Simulation summary

Crystal & System & Theory & Remark & Energy change on moving the solute from a substitutional site in bulk NiSi$_{2}$ to the most stable segregation site [eV] \\
\hline
Mn substituting for Ni at the Σ5 (310)[001] symmetric tilt grain boundary in fluorite NiSi2 & one solute atom per 0.92 nm² & DFT-PBEsol & not checked against measurements & 0.45 \\